Ag3BiO4 (P-43n) | r2SCAN meta-GGA | mean atomic volume 14.4 Å³/atom
Mn3FeO8 (R-3m) | r²SCAN+U+rVV10 | m(Mn) 2.69 Bohr magnetons | m(Fe) 2.00 Bohr magnetons
CsCdBr3 (P63/mmc), Cs vacancy, in the growth that favours it most | r²SCAN+rVV10 with HSE06 band edges (remark: further charges may be stable) | energy of formation for net charge +1 with the electron chemical potential at the VBM 1.79 eV | energy of formation for net charge 0 with the electron chemical potential at the VBM 2.11 eV | energy of formation for net charge -1 with the electron chemical potential at the VBM 2.96 eV
Sr2ScGaS5 (Cmc21), Sc-on-Ga antisite defect (Sc_Ga) | r²SCAN with HSE06 band edges (remark: further charges may be stable) | unpaired-spin count for q = +4 0.00 | unpaired-spin count for q = +1 1 | unpaired-spin count for q = 0 0.00
zinc-blende GaP, diffusion of interstitial Al, +3 charge state | r2SCAN meta-GGA | energy barrier for migration in three dimensions 1.18 eV
Ba3Y2Cu2PtO10 (C2/m), (0 0 1) slab, terminated by a half layer of O over Cu and, on the other side, terminated by a half layer of O over O | r2SCAN meta-GGA | γ_avg 1.09 J/m^2 | filled surface-state position with respect to the VB maximum 0.46 eV | depth of empty surface states below the conduction band minimum 0.55 eV | azimuthally averaged mean surface stress (tensile > 0) 0.1 N/m
Mn5ON4 (Immm), neutral Mn vacancy defect (Vac_Mn), site 4i at 0 0 0.39, Mn-rich | r2SCAN meta-GGA | formation enthalpy 1.28 eV
YSbSe3 (P21/m), Te incorporated on the Sb sublattice (Te_Sb), in the growth that favours it most | r²SCAN+rVV10 with HSE06 band edges | formation energy with the Fermi level at midgap 0.99 eV
Ba2Ge (Pnma), (0 0 1) slab, terminated by Ba over Ge, from the bulk band edges | r2SCAN meta-GGA | VBM depth below vacuum 1.95 eV
Heusler Co2MnSi | r2SCAN meta-GGA | shortest Co–Mn distance 2.42 Å | shortest Co–Si distance 2.42 Å
beta-SiC, Zn incorporated on the Si sublattice (Zn_Si) | DD-RSH-CAM | emission bandwidth at 300 K for electron capture by a center of charge 0 0.37 eV
Y7Ru2Te2 (Imm2), (0 1 1) slab, terminated by Y over Y and Te | r2SCAN meta-GGA | γ_avg 0.72 J/m^2 | azimuthally averaged mean surface stress (tensile > 0) 1.6 N/m
Cs2AgCl3 (Pnma), (0 0 1) slab, terminated by Cs over Cl, from the bulk band edges | HSE06 hybrid DFT | VBM depth below vacuum 5.30 eV
YSc3Se6 (P21/m), Se vacancy defect (Vac_Se), site 2e at 0.45 0.25 0.11, in the growth that favours it most | r²SCAN with HSE06 band edges (remark: further charges may be stable) | energy of formation for net charge +2 with the electron chemical potential at the VBM -0.86 eV | energy of formation for net charge +1 with the electron chemical potential at the VBM 0.20 eV | energy of formation for net charge 0 with the electron chemical potential at the VBM 1.34 eV
Ag3Sb (Pmm2), (010) surface, ending in half a plane of AgSb over 2 Ag | r2SCAN meta-GGA | surface energy σ 0.62 J/m^2
hexagonal Y2O2S (P-3m1), N on S's site | r²SCAN with HSE06 band edges | (+1/0) thermodynamic transition level above the valence band edge 0.82 eV | (+1/0) thermodynamic transition level below the conduction band edge 3.31 eV | (0/-1) thermodynamic transition level above the valence band edge 1.51 eV | (0/-1) thermodynamic transition level below the conduction band edge 2.63 eV
ScRuGa (Imma), (101) surface, ending in half a plane of Ga over Sc | r2SCAN meta-GGA | outward displacement of the outermost Ga atoms relative to the slab centre -0.05 Å
stannite Cu2HgSiTe4 (I-42m), (1 0 1) slab, terminated by a half layer of Hg over Te, from the bulk band edges | HSE06 hybrid DFT | EA 4.07 eV
InTa3O9 (P21/m), (1 0 -2) slab, terminated by 2 O over 2 O and O, from the bulk band edges | r2SCAN meta-GGA | VBM depth below vacuum 7.87 eV
RhPoAt (C2/m) | r²SCAN+rVV10 | exfoliation energy 20.3 meV Å⁻² | exfoliation energy E_exf 97 meV atom⁻¹ | ionization potential (IP) of the isolated layer 4.82 eV
La2Zr2O7 pyrochlore, (2 1 1) slab, terminated by a half layer of LaZr over 2 O, from the bulk band edges | HSE06 hybrid DFT | VBM depth below vacuum 6.39 eV
Na2CuAs (Cmcm), (1 1 0) slab, terminated by Na over As, from the bulk band edges | HSE06 hybrid DFT | EA 1.89 eV
Sr3Ga2O6 (I4/mmm), self-trapped electron | r2SCAN meta-GGA (remark: no self-trapped carrier was found) | self-trapping energy E_ST 0.00 eV
Bi2PdO4 (P4/ncc), (001) surface, ending in PdO4 over 4 Bi, from the bulk band edges | r2SCAN meta-GGA | VBM depth below vacuum 4.16 eV
AgMo6Se6 (C2/m) | r²SCAN+rVV10 | repeat distance per layer in the bulk 7.15 Å | shortest interlayer contact 3.53 Å
Li3BO3 (P21/c), F on O's site, site 4e at 0.47 0.14 0.4 | r²SCAN with HSE06 band edges | PL FWHM (300 K, hole capture, initial charge -1) 1.13 eV
ScPd2Sn2 (Pmmn), (0 0 1) slab, terminated by a half layer of Pd over 2 Sn | r2SCAN meta-GGA | work function φ 4.68 eV
ScHfAu2Ga2 (P-6m2), (0001) slab, terminated by a half layer of Sc over Au | r2SCAN meta-GGA | scalar surface stress ½ Tr f (positive if tensile) -0.6 N/m
CuC2N3 (Cmcm), Zn on Cu's site, in equilibrium with the phases into which the crystal would decompose | r²SCAN+rVV10 with HSE06 band edges | formation energy with the Fermi level at midgap 0.61 eV
Ag2SeO4 (Fddd), (111) surface, ending in Ag over O, from the bulk band edges | r2SCAN meta-GGA | EA 5.08 eV
alpha-SrCN2, (0 1 0) slab, terminated by SrCN2 over SrCN2, from the bulk band edges | r2SCAN meta-GGA | VBM depth below vacuum 4.54 eV
wurtzite MnSe, (11-20) slab, terminated by MnSe over MnSe | r2SCAN meta-GGA | outward displacement of the outermost Mn atoms relative to the slab centre -0.59 Å | outward displacement of the outermost Se atoms relative to the slab centre 0.14 Å